r²SCAN on HSE06 geometries gives an O-site vacancy in rutile (titanium dioxide) (charge 0, spin 1, about C1 symmetry, nucleus: O with 3 Ti at 1.88 to 1.98 Å, 8.35 Å from the atom with the most spin) a site spin magnetisation (Voronoi-cell integration) of 0.013 electrons. r²SCAN+rVV10 predicts that single Y atom on suspended h-BN monolayer containing one Stone-Wales (5-7-7-5) defect (relaxed adsorption configuration, approached from below) (remark: the atom heals the defect) has an atoms-in-molecules (AIM) charge on Y of 1.05 e, a Hirshfeld atomic spin moment, Y of 0.86 μ_B, a net spin magnetization of 1 μ_B, a shortest Y-N distance of 2.39 angstrom and a shortest Y-B distance of 2.40 angstrom. PW6B95-D3(BJ)//ωB97X-D3(BJ) gives the gas-phase reaction Ti(OH)2F2 + H2O → Ti(OH)3F + HF (remark: the same calculation in ωB97M-V missed its lab check on activation energies; the saddle lies below the separated products) an enthalpy of activation at 298 K (singlet pathway, from separated reactants) of 32.4 kJ mol⁻¹. LAK on r²SCAN geometries gives a Ga atom (bonded to 4 O; 3.81 Å from the defect) at interstitial H (charge -1; as H on metal; nearest metals Ga at 1.6 Å, Ga at 1.8 Å, Ga at 3.3 Å, Ga at 3.3 Å and Ga at 3.4 Å) in amorphous Ga2O3 (remark: such values missed their lab check; a learned potential made the glass; usually not the lowest form at this charge) a gallium-71 quadrupolar coupling C_Q of 13.5 MHz. rev-vdW-DF2 predicts that the reaction Hf(CH2)(CH3)Cp2* → Hf(CH3)Cp2* + CH2* on Hf/N-terminated HfN(100) has a d(Hf–C) at the transition state for the bond being cleaved of 3.37 angstrom, an abs(ν_imag) at the TS, rigid slab of 34 cm⁻¹, a q_Bader(ads) at the TS of -1.20 e and a ZPE correction to Ea,fwd of -0.03 eV. rev-vdW-DF2 gives the reaction Pt(CH3)2(cod)* + O* → Pt(cyclo[CH2CH2CHCHCH2CHCHCH])(CH3)2* + OH* on Pt(111) (cod: 1,5-cyclooctadiene) a d(C–H) at the transition state for the bond being cleaved of 1.37 angstrom, a dTS(H-O), forming bond of 1.22 angstrom, an abs(ν_imag) at the TS, rigid slab of 1128 cm⁻¹, a q_Bader(ads) at the TS of -0.01 e and a ZPE correction to Ea,fwd of -0.17 eV. rev-vdW-DF2 gives the reaction SiN(CH3)2* → N(CH3)2* + Si* on Ni/Si-terminated NiSi(010) (axes b < a < c) (remark: not checked against measurements) a reaction energy with each species adsorbed separately of 0.08 eV. r²SCAN predicts that the In-vacancy pair (In(Zn)–V(Se)) in zinc-blende ZnSe (F-43m, No. 216) (minimum-energy configuration at every charge state) (remark: the pair may not be bound; not checked against measurements) has a lowest diagonal component of the elastic dipole tensor in its principal axes, for charge state +3 and a Fermi level at the valence band edge (positive if it swells the crystal) of 16.3 eV, an intermediate principal value of the elastic dipole tensor (positive = expansive) for charge state +3, Fermi level at the VBM of 16.9 eV and an elastic dipole tensor, max. principal value (q = +3, EF at VBM, > 0 for expansion) of 16.9 eV. r²SCAN+rVV10 on r²SCAN geometries gives interstitial Au in amorphous Al2O3 (EF at midgap) (remark: not checked against measurements; a learned potential made the glass) a charge state with the lowest formation energy of 1 e. HSE gives the Ge-Si pair (Ge(Zr)–Si(Zr)) in monoclinic zirconia (P2_1/c, No. 14) (minimum-energy configuration at every charge state) (remark: not checked against measurements) a relaxation volume of the defect with charge 0 of -3.2 Å³, a dE_f/dε for biaxial strain in the (001) plane, tension positive, q = 0 of 219 meV/% and a formation energy change per unit tensile strain under [100] uniaxial stress, defect charge 0 of -1 meV/%. PBEsol ΔSCF on r²SCAN+rVV10 geometries gives a Cl atom (in Cl3Si; bonded to Si; one of 2 alike) of reacted SiCl4 (split into Cl3Si (on C and Si) and Cl (on Si)) on bare (11-20) face of 4H-SiC (surface coverage 0.93 nm⁻²) (remark: not checked against measurements; other products may be lower) a Cl 2p3/2 core-level shift (CLS) from the line of Cl bound to Si in gas-phase SiCl4 of -1.09 eV. r²SCAN-D4//ωB97X-D3(BJ) predicts that the gas-phase dissociative ionization e⁻ + YEt2(OH) → YEt2⁺ + OH + 2 e⁻ (remark: not checked against measurements) has a thermodynamic threshold energy at 0 K of 10.46 eV. harmonic transition-state theory on RPBE//rev-vdW-DF2 gives the reaction N2H4* → NH2NH* + H* on Rh(100) a log10(kf/s⁻¹) at 200 °C of 5.8, a log10(kf/s⁻¹) at 300 °C of 7.1, a log10(kf/s⁻¹) at 400 °C of 8.0, a log10 of the reverse reaction rate per site in s⁻¹ at unit coverages and 300 °C of 4.0 and a log10 of the reactive sticking coefficient at 300 °C of -4.0. r²SCAN gives the Al-O pair (Al(Ga)–O(i)) in monoclinic IGZO (P2/m, No. 10) (cation-ordered cell, M = 1 μB at charge -1, M = 0 μB at charge -2, metastable structure in charge state -2) (remark: one charge is never the lowest (negative U); the pair isn't bound at some charges; one vibration describes it poorly; from an extrapolated curve; such barriers missed their lab check, and real ones can be far lower) a classical hole capture barrier at charge -2 from the configuration coordinate diagram of 0.23 eV. GGA-PBEsol gives Mn at the Σ19 (331)[1-10] symmetric tilt grain boundary in fcc Cu (0.9 solute atoms per nm²) (remark: the same calculation in r2SCAN missed its lab check) a solute segregation energy from its most stable site in bulk Cu to the most favourable segregation site (negative for exothermic segregation) of -0.16 eV. LAK on r²SCAN geometries gives an O atom (bonded to 2 In and 1 Ga; 2.55 Å from the defect) at interstitial H (charge -1; as H on metal; nearest metals Ga at 1.6 Å, In at 2.5 Å, Ga at 2.7 Å, Ga at 2.8 Å and In at 3.5 Å) in amorphous In-Ga-O with In:Ga = 1:2 (remark: such values missed their lab check; a learned potential made the glass; usually not the lowest form at this charge; includes a lasting rearrangement of the glass) a ¹⁷O C_Q of 3.77 MHz. RPBE gives Mn substituting for Si at the Σ5 (310)[001] symmetric tilt grain boundary in fluorite CoSi2 (1.12 solute atoms per nm²) (remark: not checked against measurements; a lower structure may exist) a segregation energy from the same sort of site in bulk CoSi2 (negative if bound) at the most stable site of -0.59 eV. GGA-PBEsol predicts that Si at the coincidence interface of Cu(001) with TiN(001) (one solute atom per 0.83 nm², matched at 13:9 surface cells, rotated by 33.7°, TiN strained by 1.5% and 1.5%) (remark: not checked against measurements; an idealized interface, with no sites tried inside the TiN) has an impurity segregation energy from substitutional solution in bulk copper, energetically most favourable site (negative if bound) of -0.28 eV. PBEsol on r²SCAN geometries predicts that zirconium impurity atoms dissolved in hexagonal tantalum disilicide (P6_222, No. 180) (chemical potentials bounded by the elemental phases or spontaneous vacancy formation, competing compounds not considered) (remark: the same calculation in r2SCAN missed its lab check; this route is in doubt) has an equilibrium activation energy Q for diffusion via Ta vacancies in the Ta-rich limit, measured from its lowest-energy site of 8.84 eV and an activation energy for Ta-vacancy-mediated diffusion at equilibrium under Si-rich conditions, referenced to the most stable site of 7.10 eV. HSE06 on r²SCAN geometries gives the metal atom (of those within 4 Å) whose 1s level changes most at interstitial H (charge +1) in amorphous Ga-Zn-O with Ga:Zn = 2:1 (remark: such values missed their lab check; a learned potential made the glass; some sites include a lasting rearrangement of the glass) a mean absolute ⁶⁷Zn NQCC (C_Q) across 13 sites where that atom is Zn of 26.9 MHz, a minimum absolute nuclear quadrupole coupling constant C_Q of zinc-67 among 13 sites where that atom is zinc of 11.0 MHz, a highest absolute value of C_Q(⁶⁷Zn) across 13 Zn-occupied sites of 43.7 MHz, a 1σ scatter of absolute ⁶⁷Zn C_Q values over 13 sites occupied by Zn of 8.9 MHz, a mean absolute ⁷¹Ga quadrupolar coupling constant C_Q over 19 sites where that atom is Ga of 19.5 MHz and a magnitude of the weakest ⁷¹Ga NMR quadrupolar coupling C_Q among 19 such Ga sites of 6.8 MHz. TASK gives Si3N4/GaN(1-100) interface with a nearby nitrogen vacancy (distance to interface 2 = 4.1 Å, in a-Si3N4, Si coordination number 3) (remark: one site in one model; one charge is only metastable; the same calculation in HSE06 missed its lab check) a defect transition level (+1/0) above EV of GaN of 3.58 eV, a defect transition level (+1/-1) above EV of GaN of 3.48 eV and a defect transition level (0/-1) above EV of GaN of 3.38 eV. r²SCAN gives an O atom (bonded to 1 In and 2 Ga; 3.57 Å from the defect) at interstitial H (charge +1; as a hydroxyl; nearest metals Ga at 2.5 Å, In at 2.6 Å, In at 2.8 Å, In at 2.8 Å and In at 3.1 Å) in a-InGaZnO (In:Ga:Zn = 2:3:1) (remark: not checked against measurements; a learned potential made the glass; without the cell's charged background, about 0.2 eV higher per unit of positive charge; with the core hole its sign may differ) an initial-state ΔBE(O 1s) vs. the O mean in the defect-free film of -0.04 eV and an initial-state O 1s core-level binding energy shift relative to the same atom in the defect-free structure of 0.09 eV. optB86b-vdW gives a H-MoTe2 monolayer on a polar monolayer of CuInP2S6 (√3×√3 on 1×1 cells, rotated by 30°, the polar layer strained to fit, as the polar layer's dipole switches from away from H-MoTe2 to toward it) (remark: not checked against measurements; sensitive to the choice of valence shells) a (E_final − E_initial)/A of -1.45 meV/Å^2. r²SCAN predicts that the recoil ejection of H from the surface of (110) surface of molybdenum, initially bare, with 28.6 hydrogen atoms added per square nanometer (T = 0 K, cell area A = 0.84 nm², outward recoil ⊥ surface, outermost H bound to 1 surface Mo) (remark: this method missed its lab check on differences between elements' cohesive energies) has a vertical dissociation energy for removing a neutral hydrogen atom at fixed geometry of 2.72 eV.